## the reaction cyclo[C(CH2CH3)(O)CHCHCHCH]* → (EtCp)* + O* on Co(0001)
RPBE//rev-vdW-DF2 results
activation barrier from the adsorbed reactant: 0.40 eV

## ring-C6 adsorbed on Si-terminated tetragonal MoSi2(112), ring-C6: a ring of bare carbon atoms
rev-vdW-DF2 results
remark: this method missed its lab check; a pose that displaces a surface atom is lower
formation energy (against CH4(g) and H2(g)): 11.98 eV

## polar orthorhombic (Pca21) HfO2 with Ce on 6.25% of the cation sites, (111) film at -2% biaxial strain, one quasi-random Hf30Ce2O64 cell, uniform polarization reversal through the tetragonal structure
HSE06 on r2SCAN+rVV10 geometries results
remark: not checked against measurements; the tetragonal structure is distorted
switching barrier: 48.3 meV per formula unit

## 4H-silicon carbide, F atom occupying a C lattice site, 4H polytype, charge -1, on the C site with 4 Si at 1.88 to 1.90 Å, atom: F with 1 Si at 1.63 Å, part of the defect
DFT-r2SCAN results
Bader charge of F (ground state): -0.94 e

## gaseous TiI3, name: titanium triiodide
binary-encounter-Bethe (BEB) theory on Hartree-Fock orbitals with an ωB97M-V threshold results
remark: not checked against measurements; its ionization threshold is unsure; Hartree-Fock's electronic state may differ from DFT's
electron-impact ionization rate coefficient (Maxwellian electrons, kT = 2 eV): 8.4e-16 m³/s
electron-impact ionization rate coefficient (Maxwellian electrons, kT = 3 eV): 6.4e-15 m³/s
electron-impact ionization rate coefficient (Maxwellian electrons, kT = 5 eV): 3.7e-14 m³/s
electron-impact ionization rate coefficient (Maxwellian electrons, kT = 10 eV): 1.6e-13 m³/s

## gas-phase dissociation MoCp(CO)⁻ → MoCp⁻ + CO
ωB97M-V//ωB97X-D3(BJ) results
remark: not checked against measurements; a ground state's spin is unsure
dissociation energy at 0 K: 1.86 eV

## amorphous indium gallium zinc oxide with an atomic ratio of In:Ga:Zn = 2:3:1, O atom (bonded to 1 In and 2 Ga; 2.58 Å from the defect) at an O vacancy (charge +2; the missing O was bonded to 2 Ga and 1 Zn; nearest metals Zn at 1.6 Å, Ga at 2.4 Å, Ga at 2.7 Å, Zn at 3.5 Å and Ga at 3.5 Å)
HSE06 on r2SCAN geometries results
remark: such values missed their lab check; a learned potential made the glass
quadrupole coupling C_Q of ¹⁷O: 4.77 MHz

## IGZO (InGaZnO4) (P2/m), F–Al defect pair (F(i)–Al(Zn)), Ga and Zn ordered in rows, charge 0, atom: O with 1 Al at 1.79 Å, 1 Ga at 1.79 Å, 1 Zn at 2.10 Å and 1 F at 2.30 Å, 1.8 Å from the defect
r2SCAN ΔSCF results
remark: such values missed their lab check
core-level O 1s binding-energy shift (relative to the same site in the perfect crystal): -1.10 eV
core-level O 1s binding-energy shift (relative to the mean over O's sites in the perfect crystal): -0.83 eV
initial-state part of the O 1s shift (relative to the same site in the perfect crystal): -1.41 eV
final-state (screening) part of the O 1s shift (relative to the same site in the perfect crystal): 0.31 eV

## reaction Ru(acac)2(CO)2(g) + 3 O2(g) → Ru(s) + 12 CO(g) + 7 H2(g), acac: acetylacetonate
RPBE//rev-vdW-DF2 results
remark: this method missed its lab check, putting depositions too far uphill
electronic reaction energy: 2.00 eV
reaction free energy with each gas at 1 bar (200 °C): -10.39 eV
reaction free energy with each gas at 1 bar (300 °C): -12.54 eV
reaction free energy with each gas at 1 bar (400 °C): -14.69 eV

## AlN in the flat-layer P6_3/mmc-type hexagonal structure (planarity imposed), with Ca on 12.5% and Si on 12.5% of cation sites, fully relaxed, single Al36Ca6Si6N48 SQS
DFT (LDA) results
remark: not checked against measurements
lattice constant a: 3.342 Å
lattice constant c: 4.180 Å

## H-covered Ge(111), reaction Si2H6(g) + H* → SiH3* + SiH4(g) (exchange with a surface group; the molecule's Si atom gives one of its own H atoms to the leaving group, and takes the surface's) at a surface Ge atom, 1.25 nm² slab cell
transition-state theory on rev-vdW-DF2//r2SCAN+rVV10 results
remark: not checked against measurements; a higher saddle may lie on the way
log10 of the rate of crossing the barrier in s⁻¹ (from the gas at 1 Torr, per free site, 300 °C): -10.1
log10 of the rate of crossing the barrier in s⁻¹ (from the gas at 1 Torr, per free site, 400 °C): -8.2
log10 of the rate of crossing the barrier in s⁻¹ (from the gas at 1 Torr, per free site, 500 °C): -6.7
log10 of the rate constant of crossing the barrier in s⁻¹ (from the adsorbed state, 300 °C): -1.9
log10 of the rate constant of crossing the barrier in s⁻¹ (from the adsorbed state, 400 °C): 0.2

## bond-breaking step that turns adsorbed SiClF3 into adsorbed SiF3 plus chlorine adatom on Co/Si-terminated CoSi(100)
optB88-vdW//rev-vdW-DF2 results
remark: the same calculation in rev-vdW-DF2 missed its lab check; DFT didn't follow the whole path
activation barrier from the adsorbed reactant: 0.43 eV
energy of the transition state relative to the gas-phase reactant: -0.05 eV